DFT results

W(110)/a-Al$_{2}$O$_{3}$/W(110) stack with 6.2 additional O atoms per nm², interface #2 | HSE06 (remark: one small model of the interface; this method failed its lab check) | barrier for electron emission from the metal Fermi level to the oxide conduction band edge: 1.55 eV
Rh(CH$_{2}$CHCH$_{2}$)* dissociation to Rh(CH$_{2}$CHCH)* + H* on Si-terminated RhSi(011), a MnP-type structure indexed with b < a < c | rev-vdW-DF2 (remark: this method puts whole depositions too far uphill) | Δ$_{r}$E for separately adsorbed species: 0.61 eV
cleavage of the Si–Si bond in the Si cluster model Si(OH)$_{3}$-SiH$_{3}$ by HCl in water, associative alternative to the most favorable pathway found, 1 M etchant as a preformed complex, 3 added explicit waters | ωB97M-V/SMD//B3LYP-D4 (remark: this method missed its lab check) | ΔG‡ at 25 °C (maximum rise in G from the reactants or any prior minimum): 123.5 kJ mol⁻¹
amorphous oxide with a metal composition of In:Ga:Zn = 4:2:3, H atom (neighbours Zn at 1.78 Å (which has 4 O); nearest O at 2.09 and 2.16 Å) with the most spin in its sphere at interstitial H (charge 0; as H on metal; nearest metals Zn at 1.8 Å, Ga at 2.6 Å, Zn at 2.8 Å, In at 2.8 Å and In at 3.1 Å) | r2SCAN (remark: a learned potential made the glass; the structure isn't a minimum in HSE06; this form is never the stable one in HSE06) | ¹H isotropic hyperfine parameter a: 996 MHz | ¹H hyperfine interaction along the principal axis of weakest coupling: 992 MHz | ¹H hyperfine interaction along the principal axis of second-strongest coupling: 996 MHz | principal hyperfine parameter A$_{ii}$ of ¹H (largest in magnitude): 998 MHz
low-density amorphous structure of InGaZnO$_{4}$ at 4.75 grams per cubic centimetre, O atom (of a hydroxyl; neighbours In at 2.18 Å (which has 5 O), In at 2.26 Å (5 O), In at 2.28 Å (5 O); H at 0.999 Å; 1.0 Å from the defect) at interstitial H (charge +1; as a hydroxyl; nearest metals In at 2.5 Å, In at 2.5 Å, Zn at 2.6 Å, In at 2.7 Å and In at 2.7 Å) | r2SCAN (remark: not checked against measurements; a learned potential made the glass; without the cell's charged background, about 0.2 eV higher per unit of positive charge; with the core hole its sign may differ) | initial-state ΔBE(O 1s) vs. the O mean in the defect-free film: 1.20 eV | O 1s binding energy shift without final-state effects, relative to the same atom in the absence of the defect: 1.62 eV
the reaction RhCl(CO)2* + AlI3* → AlClI3* + Rh(CO)2* on Al/Rh-terminated RhAl(110) | harmonic transition-state theory on optB88-vdW//rev-vdW-DF2 (remark: the same calculation in rev-vdW-DF2 missed its lab check on barriers; close to its periodic image, so may depend on the cell's size; no saddle, as the path falls straight to the products) | base-10 logarithm of the per-site forward rate constant in s⁻¹ at 200 °C and unit coverages: -9.6 | base-10 logarithm of the per-site forward rate constant in s⁻¹ at 300 °C and unit coverages: -5.7 | base-10 logarithm of the per-site forward rate constant in s⁻¹ at 400 °C and unit coverages: -2.9 | log10 of the reverse rate coefficient in s⁻¹ per surface site at 300 °C, for unit coverages of the reacting species: -9.2
bond-switching model of amorphous SiO$_{2}$ at normal density, reaction Si-O + HF → Si-F + H-O of one molecule with one Si-O bond, activated complex for one scissile bond (1.64 Å, chosen for a low TS), attacked Si center bound to 4 O, leaving-group O to 2 Si at 129° to the scissile bond | r2SCAN+rVV10 (remark: the glass is a bond-switching model; the highest of 2 saddles) | imaginary frequency (rest of the glass fixed): 546 1/cm | Si–O distance for the scissile bond (attacked to departing atom): 1.78 Å | internuclear distance r between the attacked silicon and the fluorine of the attacking molecule: 1.93 Å | r(F_mol···H_transferred): 1.19 Å | distance d(O–H) between the leaving and transferred atoms: 1.17 Å
hexafluorobutadiene adsorbed on amorphous Si3N4 with 4.3 NH2 and 4.3 NH per nm², coverage 0.86 per nm², reacted: split into C4F5 (on N) and F (on Si), 1 C-F bond opened | r2SCAN+rVV10 (remark: not checked against measurements; one small patch, and a learned potential made the glass; the surface is metastable, as it has a lower form; other products may be lower) | energy of reactive adsorption from the gas phase, negative for exothermic adsorption: -2.63 eV
gas-phase electron-impact dissociative ionization AlFCl2 + e⁻ → F⁺ + AlCl2 + 2e⁻ | CCSD(T)//ωB97X-D3(BJ) (remark: not checked against measurements) | reaction threshold energy from thermochemistry at 0 K: 23.99 eV
gas-phase dissociative ionization e⁻ + n-C6H14 → CH3CH2CHCH2CH2CH3⁺ + H + 2 e⁻, parent molecule: hexane | r2SCAN-D4//ωB97X-D3(BJ) | reaction threshold energy from thermochemistry at 0 K: 10.94 eV
reaction of Ir(acac)2* with O* to form Ir(CH$_{3}$C(O)CC(CH$_{3}$)O)(acac)* and OH* on the Ir(111) surface, acac: acetylacetonate | RPBE//rev-vdW-DF2 (remark: the barrier may be too low, as DFT didn't follow the whole path) | activation energy relative to the separately adsorbed reactants: 1.84 eV
amorphous oxide with a metal composition of In:Ga:Zn = 1:2:1, Ga atom (bonded to 4 O; 2.83 Å from the defect) at an O vacancy holding one H (charge +1; as H on metal; the missing O was bonded to 1 In, 1 Ga and 1 Zn; nearest metals Ga at 1.8 Å, In at 2.1 Å, Zn at 2.5 Å, Ga at 2.8 Å and Zn at 3.4 Å) | HSE06 on r2SCAN geometries (remark: such values missed their lab check; a learned potential made the glass) | ⁷¹Ga NMR quadrupolar coupling parameter C_Q: 21.5 MHz
Al(111)/w-Al$_{0.67}$Sc$_{0.33}$N(0001)/Al(111) capacitor in short circuit, 8 cation planes thick, ordered alloy with zigzag chains of the rarer cation, fcc Al strained to fit the film, abrupt single-domain model, with 1/3 N removed for each outermost cation at its top interface, polarized toward the top interface | LDA on r2SCAN+rVV10 geometries (remark: not checked against measurements; an electrode reconstructed; an electrode reconstructed in the reference capacitor; includes any change in the interface's reconstruction) | energy change from the stoichiometric interface (relative to N2 at 0 K, uncorrected): 4.07 eV per N removed
gas-phase dissociative electron attachment e⁻ + SiMe3(NCO) → SiMe3 + NCO⁻ | PBE0-D3(BJ)//ωB97X-D3(BJ) (remark: not checked against measurements) | reaction threshold energy from thermochemistry at 0 K: 1.83 eV
the reaction CH3CHCH2* → CH2CHCH2* + H* on Rh(111) precovered with 4.0 CH3C per nm², 1.01 nm² cell | r2SCAN+rVV10//rev-vdW-DF2 (remark: not checked against measurements; the slab's lower magnetic state isn't used) | Δ$_{r}$E for separately adsorbed species: -0.54 eV
otherwise H-terminated Si(001)-2×1 with +3.0% in-plane strain, reaction Cl* + H* → HCl(g) (recombinative desorption; both atoms leave one Si atom) with both atoms from the first of two neighbouring top atoms that aren't dimerised (SiH-Cl and SiH-H), surface supercell of 2.51 nm² | r2SCAN+rVV10 | ZPE contribution to the activation energy: -0.11 eV | ZPE correction to the reaction energy, with separated products as the final state: -0.08 eV
the reaction 74/7 Ni2Si(s) + Ni(tmeda)Cl2(g) → 5/7 Ni31Si12(s) + 1/2 Si3N4(s) + 2 C(s) + 1/2 SiCl4(g) + 4 CH4(g), tmeda: tetramethylethylenediamine | rev-vdW-DF2 (remark: this method missed its lab check, putting depositions too far uphill) | electronic energy of reaction: -4.79 eV | reaction Gibbs energy at 200 °C with all gaseous species at partial pressures of 1 bar: -7.53 eV | reaction Gibbs energy at 300 °C with all gaseous species at partial pressures of 1 bar: -8.01 eV | reaction Gibbs energy at 400 °C with all gaseous species at partial pressures of 1 bar: -8.48 eV
zinc-blende indium monophosphide [F$\bar{4}$3m], indium vacancy, charge 0, spin 1/2, about Cs symmetry, nucleus: P with 4 In at 2.54 to 2.62 Å, 6.15 Å from the atom with the most spin, mean of 2 alike | DD-PBE0 on HSE06 geometries (remark: a lower, rearranged state exists; the state is in doubt) | atomic spin population (Voronoi partitioning): 0.033 electrons
clean GaN(10$\bar{1}$0) with adsorbed OH, molecularly adsorbed at 1.01 per nm² | RPBE-D3//r2SCAN+rVV10 (remark: not checked against measurements) | adsorption energy (negative if bound): -2.64 eV
sinoite (disilicon dinitride oxide), hydrogen at an interstitial site next to antisite nitrogen on the oxygen sublattice, charge +1, spin 1/2, about Cs symmetry, nucleus: H with 1 N at 1.03 Å, part of the defect, 1.03 Å from the atom with the most spin | PBEsol on HSE06 geometries | ¹H Fermi contact coupling: -21.8 MHz | axial component b of the ¹H hyperfine tensor (with A∥ = a + 2b): 13.4 MHz | atomic spin population (Voronoi partitioning): 0.020 electrons
gas-phase dissociation Ni(CO)3(CNMe) → Ni(CO)2(CNMe) + CO, CNMe: methyl isocyanide | PBE0-D3(BJ)//ωB97X-D3(BJ) (remark: not checked against measurements) | energy required to break the bond at T = 0 K: 1.12 eV
adsorbed Ti cluster of size n = 4 on Ti(0001), lowest-energy structure found, unreacted with the surface | r2SCAN+rVV10 (remark: this method missed its lab check; the slab's magnetism may be an artefact; a cluster changed between flat and heaped in this method) | energy released per atom when isolated adatoms aggregate into the cluster (positive if exothermic): 0.11 eV | E_(N−1) + E$_{1}$ − E$_{N}$ (adsorbed clusters and isolated adatom): 0.18 eV | formation energy per atom relative to the bulk metal: 0.57 eV | E$_{b}$/n relative to isolated gas-phase atoms (positive = bound): 4.31 eV | energy cost of dividing into two surface-bound clusters with 2 and 2 atoms: 0.42 eV
B2 YAu [Pm-3m], r2SCAN structure | LAK + Boltzmann transport with a constant mean free path (remark: the same calculation in r2SCAN missed its lab check) | apparent carrier density 1/(e·abs(⟨R$_{H}$⟩)) at 295 K: 12.4 ×10²² cm⁻³ | Hall mobility per nm of mean free path at 295 K: 0.420 cm2/V·s
bare Ru(0001), reaction [C2H2N3]H* + Ru(EtCp)2 → [C2H2N3]Ru(EtCp)* + EtCpH (Ru(EtCp)2 = bis(ethylcyclopentadienyl)ruthenium) at a full inhibitor layer of 1,2,4-triazole (bound by triazole → C2H3N3*; 3.8 per nm²), 1.57 nm² cell, gas at 10 Pa | transition-state theory on optB88-vdW//r2SCAN+rVV10 (remark: not checked against measurements; the product can fall back, so it assumes a further step that takes 1 s; with estimated vibrations) | log₁₀ of the net reaction rate per surface site (s⁻¹) at 150 °C, side reactions ignored: -25.7 | log₁₀ of the net reaction rate per surface site (s⁻¹) at 250 °C, side reactions ignored: -23.4 | log₁₀ of the net reaction rate per surface site (s⁻¹) at 350 °C, side reactions ignored: -19.7